Computed values

r2SCAN gives the (210) surface of scandium hafnium tantalum germanide (ScHf₄TaGe₄) (space group No. 83) an E_surf of 1.87 J m⁻².

r2SCAN+DMFT at 600 K with a fixed double counting predicts that MnCo4Pb6 (space group Cm) (double counting: fixed, kelvin: 600) has a share of the density of states projected onto magnetic ions at the poorer gap edge in dynamical mean-field theory (0 if there is no gap or a wide band sets it) of 0.00 %.

diffusion Monte Carlo on cohesion (with LDA's fixed nodes, against r2SCAN) predicts that cubic double perovskite Sr₂AlSbO₆ has a change in cohesive energy on going from DFT to diffusion QMC of 0.02 eV atom⁻¹.

r2SCAN predicts that Th₄CSe₃ (space group No. 65) has a rigidity modulus of 47 GPa and a modulus of elasticity in tension of 121 GPa.

r2SCAN gives TbPO₄ (space group No. 14) (remark: 4f levels left out) a calculated band gap of 6.60 eV.

the relaxation of a second structure type (r2SCAN) gives intermetallic NbCoSn (space group No. 216) a DFT bandgap change ΔEg on going to the PbFCl-type phase of -1.17 eV and a ΔV/V0 (original phase → PbFCl-type) of 1.7 %.

r2SCAN predicts that intermetallic SrPdIn₃ (space group No. 62) has a rigidity modulus of 27 GPa and a modulus of elasticity in tension of 70 GPa.

r2SCAN+rVV10 predicts that palladium gold oxide (PdAuO₂) (space group No. 12) has a theoretical density of 10.19 g/cm³, an E_hull (compound itself excluded from the hull) of 52 meV/atom, a cohesive energy Ec of 3.81 eV atom⁻¹ and a DOS(EF) of 0.09 per eV per atom.

r2SCAN predicts that the (010) surface of potassium sodium aluminum oxide (K₂NaAlO₃) (space group No. 67) has an E_surf of 0.78 J m⁻².

r2SCAN+U predicts that CoOF (space group No. 31) has a volume per atom of 10.5 Å3/atom.

r2SCAN gives intermetallic Ni₃Cu₂Ga (space group No. 123) a magnetic moment of 0.00 μ_B/atom.

r2SCAN gives the (103) surface of BaAg2In5 (space group Immm) an E_vac − EF of 3.81 eV.

r2SCAN gives intermetallic Th₅Ni₆ (space group No. 65) a B0 of 100 GPa.

r2SCAN+U predicts that WSi₂O₆ (space group No. 15) has a theoretical density of 5.02 g/cm³ and an E_hull (compound itself excluded from the hull) of 84 meV/atom.

r2SCAN predicts that titanium molybdenum boride (TiMoB₂) (space group No. 26) has a theoretical density of 6.68 g/cm³, an E_hull (compound itself excluded from the hull) of 7 meV/atom, a cohesive energy Ec of 6.53 eV atom⁻¹ and a DOS(EF) of 0.16 per eV per atom.

r2SCAN gives intermetallic Ti₅Mn₇ (space group No. 164) a rigidity modulus of 68 GPa and a modulus of elasticity in tension of 150 GPa.

r2SCAN+U gives Cu₃SiO₄ (space group No. 67) a formation energy from the elements of -1.51 eV atom⁻¹.

r2SCAN+DMFT at 600 K with a fixed double counting predicts that intermetallic Ti₂NbAl₅ (space group No. 139) has a share of the density of states projected onto magnetic ions at the poorer gap edge in dynamical mean-field theory (0 if there is no gap or a wide band sets it) of 0.00 %.

r2SCAN+U+rVV10 predicts that Co(OH)₂ (space group No. 12) (remark: not an altermagnet) has a maximum spin polarization of the current over all directions of 0.00 %, a largest altermagnetic splitting between spin-up and spin-down bands of 0.00 eV and an average AM spin splitting of 0.000 eV.

HSE06 gives realgar (As₄S₄) a calculated Eg (direct) of 2.68 eV.

r2SCAN predicts that ScAgGe (space group P-62m) has a volume per atom of 18.4 Å3/atom.

r2SCAN predicts that potassium lithium titanium fluoride (KLiTiF₆) (space group No. 62) has a theoretical density of 2.79 g/cm³, an E_hull (compound itself excluded from the hull) of 2 meV/atom and a cohesive energy Ec of 4.89 eV atom⁻¹.

r2SCAN+rVV10, harmonic predicts that ClF3 (space group Pnma) has a frequency of the lowest-lying optic mode at the Brillouin-zone centre (r²SCAN, imaginary taken as negative) of -32 1/cm, a max. phonon frequency at q = 0 (r2SCAN, without NAC) of 737 1/cm, a r2SCAN minimum phonon frequency ω_min over cell-doubling modes (< 0 if imaginary) of -18 1/cm, a max. imag. phonon freq. (r2SCAN, listed as negative, 0 if none) of -32 1/cm and a phonon cutoff frequency from r2SCAN of 764 1/cm.

r2SCAN gives Cu3VSe2S2 (space group Cmm2) a theoretical density of 4.68 g/cm³, an E_hull (compound itself excluded from the hull) of -1 meV/atom and a cohesive energy Ec of 4.06 eV atom⁻¹.